DFT results

crystal & symmetry & system & functional & computed bandgap [eV] \\
\hline
B3P2Sb & P3m1 & +1.5% biaxial strain in the (0001) plane, other dimensions held & sX-LDA & 0.64 \\
KN3 & P4/mmm & - & DFT-PBEsol & 3.55 \\
CoGeSi & P2₁/m & - & hybrid DFT (HSE06) & 0.00 \\
barium strontium lead selenide Ba₂SrPbSe₄ & P2/m & - & B3PW91 & 3.33 \\